First-principles data

Mg6S3Te2Se (space group P31m) | PBE | lowest q = 0 optical phonon frequency ν_opt (minus sign if imaginary): 65.67 cm^-1 | direction-averaged optical dielectric constant: 4.759 | long-wavelength index of refraction (isotropic average): 2.182